Computed values

Formula; Space group; System; Theory; Result
Nb₆MoPd; Cmmm, #65; under an applied pressure of 6 GPa; DFT-r2SCAN; "maximum distance from Nb to its first-shell neighbors 3.322 Å; (V − V0)/V0 -2.866 %"
AgInOS; P21/c; -; GW (G0W0@r2SCAN); calculated bandgap 1.20 eV